* rhombohedral ordered Ga0.5Al0.5Sb (space group #160): DFT (PBE) formation energy -0.2 eV/atom
* orthorhombic CoNiCuAl3 (space group #63): PET-OMat-S (machine-learned potential) formation energy -0.3 eV/atom
* orthorhombic Ag5AuSn2 (space group #25): PET-OMat-S (machine-learned potential) formation energy 0.0 eV/atom
* tetragonal LiAlZr2O6 (space group #123): DFT-LDA (remark: doubtful: it includes the strain energy of another functional's geometry) formation energy -2.6 eV/atom
* cubic AlAg3 (space group #221): PET-OMat-S (machine-learned potential) formation energy -0.1 eV/atom
* trigonal In6NAs5 (space group #156): DFT (PBE) formation energy -0.1 eV/atom
* orthorhombic In2GaP3 (space group #44): DFT (PBEsol) formation energy -0.3 eV/atom
* Ca2PH (space group P3m1): PET-OMat-S (machine-learned potential) formation energy -0.8 eV/atom